Task: estimate the r²SCAN result for tetragonal ordered Cs1.5Na0.5S [P-4m2].
Answer: directional harmonic mean hole mass ⟨1/mh*⟩⁻¹ 2.247 m0